DFT results

At the DFT-r2SCAN level, Si on Al's site in zinc-blende AlAs (F-43m) shows a Bader charge on Si for defect charge state q = +1 of 1.16 e.

At the DFT-r2SCAN level, an excess In atom in non-crystalline Ta2O5 (average of the lowest-energy sites of the cells) (remark: not checked against measurements; a learned potential made the glass) shows a (3+/+) charge transition level above the VBM of 2.39 eV.